With DD-r²SCAN, we obtain for the N(i) defect in sapphire (aluminum oxide) (total spin moment of 1 μB in the +2 charge state and 2 μB in the +1 charge state) (remark: the same atoms are lower as another defect) a (+2/+1) defect level above the top of the valence band of 3.01 eV and a (+2/+1) defect level below the bottom of the conduction band of 7.14 eV.
With hybrid DFT (HSE06), we obtain for the P(i) defect in ceria (cerium dioxide) (remark: a lower state may be missing; r2SCAN misplaces the host's 4f levels; an unsure finite-size correction; the host's gap may be too narrow; this method missed its lab check) a (+5/+4) defect level above the top of the valence band of 2.61 eV and a (+5/+4) defect level below the bottom of the conduction band of 1.02 eV.
With hybrid DFT (HSE06), we obtain for a Nb(Hf)-In(Hf) pair in monoclinic hafnia (lowest-energy configuration for each charge state) (remark: not checked against measurements) a (+1/0) defect level above the top of the valence band of 0.40 eV, a rate of change with pressure of ET − EV for the (+1/0) level of -3 meV/GPa and a pressure coefficient of EC − ε(+1/0) of 4 meV/GPa.
With DFT (r2SCAN), we obtain for B on Si's site next to interstitial Cr in diamond cubic Si (Fd-3m) (net spin 4 μB at charge +1 and 5 μB at charge 0) (remark: one charge would lose its carrier to a band; this method missed its lab check) a (+1/0) defect level above the top of the valence band of -0.04 eV and a (+1/0) defect level below the bottom of the conduction band of 0.81 eV.
Calculations on the Al(i) defect in 2H-tungsten diselenide with hybrid DFT (HSE06) (remark: a lower state may be missing; a charge may not be stable; this method missed its lab check) yield a (+3/+2) defect level above the top of the valence band of 0.00 eV.
With DFT (r2SCAN), we obtain for a Hf(Si)-Hf(Si) pair in quartz (silica) (P3221, no. 154) (lowest-energy configuration for each charge state) (remark: the pair may not be bound; one charge would lose its carrier to a band; not checked against measurements) a (+1/0) defect level above the top of the valence band of -0.15 eV.
Calculations on the Cl(O) defect in m-zirconium dioxide (on O bonded to 3 Zr at 2.09 Å on average, magnetization 0 μB per cell at charge +3 and 1 μB per cell at charge +2, not the lowest-energy form at charge +2) with DFT (r2SCAN) (remark: it has rearranged away from the named sites; the same atoms are lower as another defect; one charge is never the lowest (negative U); one charge would lose its carrier to a band; this method missed its lab check) yield a (+3/+2) defect level above the top of the valence band of -0.12 eV and a (+3/+2) defect level below the bottom of the conduction band of 4.27 eV.
With DD-r²SCAN, we obtain for a V(Zn)-W(In) pair in IGZO (InGaZnO4) (P2/m, no. 10) (cations ordered, In site, first shell of 6 O with mean distance 2.19 Å, m_tot = 0 μB at q = +1 and 1 μB at q = 0) a (+1/0) defect level above the top of the valence band of 3.19 eV and a (+1/0) defect level below the bottom of the conduction band of 0.89 eV.
With G0W0 from r²SCAN + r²SCAN+rVV10 relaxation energies, we obtain for the Cd(As) defect in alpha-arsenic selenide (4e position, CN = 3 (Se), average neighbour distance 2.42 Å) (remark: a charge may not be stable; not converged with the cell's size; not checked against measurements) a (+3/+1) defect level above the top of the valence band of 0.14 eV.
With hybrid DFT (HSE06), we obtain for a Li(i)-Fe(Ga) pair in wurtzite gallium nitride (lowest-energy configuration for each charge state) (remark: not checked against measurements) a (+1/0) defect level above the top of the valence band of 1.99 eV, a rate of change with pressure of ET − EV for the (+1/0) level of 8 meV/GPa and a pressure coefficient of EC − ε(+1/0) of 30 meV/GPa.
Calculations on the Pt(Si) defect in hafnon (hafnium silicate) with hybrid DFT (HSE06) (remark: spin-orbit coupling matters here, and is left out; less sure for a partly filled d or f shell; the host's gap may be too narrow) yield a (+2/+1) defect level above the top of the valence band of 0.59 eV, a (+2/+1) defect level below the bottom of the conduction band of 6.66 eV, a (+1/0) defect level above the top of the valence band of 1.55 eV, a (+1/0) defect level below the bottom of the conduction band of 5.70 eV, a (0/-1) defect level above the top of the valence band of 3.23 eV and a (0/-1) defect level below the bottom of the conduction band of 4.02 eV.
With DFT (r2SCAN), we obtain for the Bi(La) defect in hexagonal lanthana (total spin moment of 0 μB in the +2 charge state and 1 μB in the +1 charge state) (remark: one charge is never the lowest (negative U); this method missed its lab check) a (+2/+1) defect level above the top of the valence band of 0.98 eV and a (+2/+1) defect level below the bottom of the conduction band of 3.25 eV.